Computed values

Crystal	Space group	System	Theory	Remark	Computed band-gap energy [eV]	experiment
ramsdellite titanium dioxide	Pnma	P = 5 GPa	GGA-PBEsol	-	2.7	TiO2 (anatase, I41/amd) at ambient pressure: band gap = 3.2 eV (bulk value)
Zn2PtMg3	P4/mmm	-	DFT-LDA	-	0.0	-
SnSeTe	P-3m1	(0001) biaxial strain, ε = -3%	DFT-LDA	-	0.0	-
MnCr3Hf2	R-3m	uniaxially strained by +3.6% along [11-20]	HSE	-	0.0	-
Pb3SnTe4	P4/mmm	-	HSE	-	0.7	-
TlScTe3	Cmc2_1	same cell size and shape as ScInTe3	r2SCAN+rVV10	doubtful: the gap is so narrow that the bands may be crossed or inverted	0.0	-
ZrTiSi	Fmmm	-	HSE	-	0.0	-
LiGdO2	R-3m	-	r²SCAN	-	3.1	-
Fe2BaO6	P-31m	-	HSE	not the ground state	2.2	-
SrCa2As2	P-3m1	+2.4% biaxial strain in the (0001) plane, other dimensions held	r2SCANh	-	2.3	-
Ga2InN2As	P3m1	(10-10) biaxial strain, ε = +2.4%	r2SCAN+SOC	-	0.0	-
Te4As3PI4	P3m1	uniaxially strained by +2.4% along [1-100], zero transverse strain	r2SCAN+D4	-	1.0	-